| formula | case | method | remark | transition-state energy relative to the separated reactants [eV] | reaction barrier from the adsorbed state [eV] |
|---|---|---|---|---|---|
| amorphous HfO2 surface with an OH density of 6.7 nm⁻² | reaction [C7H5O2]* + HfCl4 → Cl* + [C7H5O2]HfCl3* at a full inhibitor layer of benzoic acid (bound by PhCOOH + OH* → C7H5O2* + H2O; 5.0 per nm²), in-plane cell area 1.19 nm² | r²SCAN+rVV10 | not checked against measurements; from a constrained structure, not a true saddle; one patch of a glass that a learned potential made | 3.03 | 3.47 |